Simulation summary

Calculations on Ag2SnGeTe4 (space group Fmm2) with optB88-vdW yield a density of states N(E) averaged over approximately E_F ± 0.2 eV of 0.185 states/eV per atom. Calculations on Ag4Cd2InGa (space group Cmmm, No. 65) with r2SCAN meta-GGA yield a density of states N(E) averaged over approximately E_F ± 0.2 eV of 0.252 states/eV per atom. Calculations on Ti2InC MAX phase (+1.2% biaxial strain in the (10-10) plane) with r2SCAN+rVV10 yield a density of states N(E) averaged over approximately E_F ± 0.2 eV of 0.297 states/eV per atom. With SCAN, we obtain for HfAuAgZn (space group F-43m) (on the lattice of HfAuCuZn) a density of states N(E) averaged over approximately E_F ± 0.2 eV of 0.291 states/eV per atom and an avg. Fermi velocity v_F of 6.800 10⁵ m/s.